Calculated properties

Cu1 La1 Zn3 [P6₃/mmc] was studied in r²SCAN, where its mean atoms-in-molecules (AIM) charge on La equals 1.31 e, its mean atoms-in-molecules (AIM) charge on Cu equals -0.32 e and its mean atoms-in-molecules (AIM) charge on Zn equals -0.33 e.
IrPdB [P21/m] was studied in r²SCAN, where its mean atoms-in-molecules (AIM) charge on Ir equals -0.29 e, its mean atoms-in-molecules (AIM) charge on Pd equals -0.01 e and its mean atoms-in-molecules (AIM) charge on B equals 0.31 e.
Within r²SCAN, Cu1 Hf1 Zn1 [Immm] is found to have a mean atoms-in-molecules (AIM) charge on Hf of 1.37 e, a mean atoms-in-molecules (AIM) charge on Cu of -0.79 e and a mean atoms-in-molecules (AIM) charge on Zn of -0.58 e.
Ni3 Sc7 [P6₃mc] was studied in r²SCAN, where its mean atoms-in-molecules (AIM) charge on Sc equals 1.11 e and its mean atoms-in-molecules (AIM) charge on Ni equals -2.58 e.